compound  symmetry  functional  minimum first-shell distance around Se [Å]  first-shell Se bond distance (max.) [Å]
Y2H2SeS3  Pm  r2SCAN+D3(BJ)  2.753  2.885